DFT results

[vdW-DF2] orthorhombic Al1 As1 In4 Sb4 [Imm2, orthorhombic]: calculated band gap Eg = 0.00 eV
[GGA-PBEsol] orthorhombic O2 Pd1 Rb2 [Cmc2₁, orthorhombic], (010)-oriented surface, 5.6 Å film: calculated band gap Eg = 0.45 eV